Simulation summary

Formula	Space group	System	Method	Result
Li2MgGeTe4	I-4	(103) surface	r2SCAN+rVV10	surface energy σ 0.48 J m⁻²
copper technetium bromide (Cu₂TcBr₆)	R3̄, no. 148	-	HSE06 hybrid DFT	computed bandgap 1.68 eV
Y₂NS	R3̄m, no. 166	-	r2SCAN meta-GGA	total magnetic moment per atom 0.00 Bohr magnetons per atom
pseudobrookite Sc₂TiO₅	-	-	the Bethe-Salpeter equation for an X-ray absorption spectrum (on r2SCAN's bands)	O K-edge XANES first-peak cross section (BSE) 1.24 Mb